Computed values

formula & case & functional & r(Ru···O) of the scissile bond in the transition structure [Å] & imaginary frequency of the transition state (magnitude, rigid slab) [cm-1] & net Bader charge of the adsorbate at the transition state [e] & ZPE correction to the forward barrier [eV] \\
\hline
the reaction Ru(acac)2(CO)* → Ru(acac)(CO)* + acac* on Al/Ru-terminated RuAl(110) & acac: acetylacetonate & rev-vdW-DF2 & 2.98 & 78 & -2.63 & -0.02 \\